Calculated properties

Formula, Space group, System, Functional, Remark, Result
gaseous In(NHMe), -, name: (methylamido)indium, binary-encounter-Bethe (BEB) theory on G0W0 levels//ωB97X-D3(BJ), this method missed its lab check, σ_max (total electron-impact ionization) 10.9 Å²
Rh(111)/Pca2_1-Hf₀.₅Zr₀.₅O₂(111)/Rh(111) junction in short circuit, -, "6 cation planes thick, ordered alloy, fcc Rh strained to fit the film, abrupt single-domain model, polarization counted from cubic fluorite, with 1/2 F added for each outermost cation at its top interface, polarized away from the top interface, at the interface that the polarization points toward", r2SCAN+rVV10, not checked against measurements, density of atomic contacts across the interface between film-side Hf and electrode-side Rh 13.3 per nm²; closest Hf(film)···Rh(electrode) contact 2.89 Å; mean contact distance d(Hf_film–Rh_electrode) 3.24 Å
Ga on Si's site near the interface of SiO2 on the polar faces of GaN, -, "1.3 Å into the amorphous SiO2 from interface 2, the N face, (000-1), of GaN against SiO2, at a site bonded to 1 N + 3 O", HSE06, one site in one model; involves a charge at which the stack's own anions bond to each other; this method missed its lab check; includes rebonding, "offset ΔQ of the potential energy minima in the configuration coordinate diagram, +1/-1 7.7 amu^½ Å"
wurtzite GaN, P63mc, "B on Ga's site next to Fe on Ga's site, charge +1, spin 3, about C1 symmetry, nucleus: Ga with 4 N at 1.93 to 1.95 Å, 3.16 Å from the atom with the most spin", HSE06, a state with opposed spins is lower; not HSE06's ground state; the isotropic part lacks core polarization, isotropic hf interaction constant a of ⁶⁹Ga -11.2 MHz; ⁶⁹Ga anisotropic hyperfine parameter b (A∥ = a + 2b) 0.89 MHz
a-GaZnO (Ga:Zn = 5:1), -, "Ga atom (bonded to 4 O; 3.34 Å from the defect) at an O vacancy holding two H (charge 0; as two H on metals; the missing O was bonded to 3 Ga; nearest metals Ga at 1.7 Å, Ga at 1.9 Å, Ga at 2.3 Å, Ga at 3.3 Å and Ga at 3.4 Å)", HSE06 on r2SCAN geometries, such values missed their lab check; a learned potential made the glass, nuclear quadrupole coupling constant C_Q of ⁷¹Ga 28.8 MHz
a-InGaO (In:Ga = 2:1), -, "In atom (bonded to 6 O; 2.66 Å from the defect) at interstitial H (charge +1; as a hydroxyl; nearest metals Ga at 2.2 Å, Ga at 2.5 Å, In at 2.7 Å, In at 2.8 Å and Ga at 2.8 Å)", LAK on r2SCAN geometries, "such values missed their lab check, which had only other elements; a learned potential made the glass", quadrupole coupling constant C_Q of ¹¹⁵In 217 MHz
reaction Al(iPr-amd)(C2H5)2* → Al(iPr-amd)(C2H5)* + C2H5* on Al-terminated Ni2Al3(10-11), -, "iPr-amd: N,N'-diisopropylacetamidinate", RPBE//rev-vdW-DF2, -, apparent activation energy relative to the gas-phase reactant 1.80 eV
gaseous Cu(OH)(Me-amd), -, "name: (N,N'-dimethylacetamidinato)(hydroxo)copper", G0W0@ωB97X-D3(BJ)//ωB97X-D3(BJ), not checked against measurements, "E_B of occupied level 7 (numbered from the HOMO, degenerate levels grouped) 10.8 eV; E_B of occupied level 8 (numbered from the HOMO, degenerate levels grouped) 10.9 eV; E_B of occupied level 9 (numbered from the HOMO, degenerate levels grouped) 11.0 eV; E_B of occupied level 10 (numbered from the HOMO, degenerate levels grouped) 11.3 eV; E_B of occupied level 11 (numbered from the HOMO, degenerate levels grouped) 11.5 eV; E_B of occupied level 12 (numbered from the HOMO, degenerate levels grouped) 11.7 eV"
"ZrF₃-OZr(OH)₃ + H₂O₂ (aq), TS3 of Zr-O cleavage, ZrO₂ cluster model, O-O bond of H₂O₂ preserved", -, "3 further explicit waters, etchant at 1 mol/L, a path on which the metal first binds the new group; at this point: H transfer", ωB97M-V/SMD//B3LYP-D4, -, Zr-O WBO (bond to leaving group) 0.39; IAO-derived charge of the zirconium center 1.81 e; IAO atomic charge on the departing O atom -0.82 e
"aqueous-phase hydrolysis of the Si–O linkage in Si(CH₃)(OH)₂-OH, a cluster mimicking a low-dielectric-constant organosilicate, with the assistance of H₃PO₄", -, "microsolvated by 3 extra waters, 1 mol/L etchant, associative route", ωB97M-V/C-PCM//B3LYP-D4, "this method missed its lab check; in ωB97M-V/SMD it lies below a neighboring minimum, so is no barrier from that side", "first transition-state Gibbs energy referenced to infinitely separated reactants (silicon–oxygen bond formation and 2 hydrogen transfers, 25 °C) 80.1 kJ mol⁻¹"
otherwise H-saturated Ge(110), -, "reaction I* + H* → HI(g) (recombinative desorption) at two top atoms that face each other across a trough (Ge-I and Ge-H), surface supercell of 1.36 nm²", rev-vdW-DF2//r2SCAN+rVV10, not checked against measurements, "energy change of reaction, final state = separated products 2.41 eV"
the reaction H2O2* → 2 OH* on Ir(111) precovered with 7.8 CO per nm², -, 1.03 nm² cell, harmonic transition-state theory on r2SCAN+rVV10//rev-vdW-DF2, "the same calculation in rev-vdW-DF2 missed its lab check on clean surfaces' barriers; the layer rearranges into a higher form than its reference, and a lower one may exist; any barrier to entering the layer is left out", "log10(s_r) at 300 °C, with s_r the reactive sticking coefficient without blocking by the layer 0.0"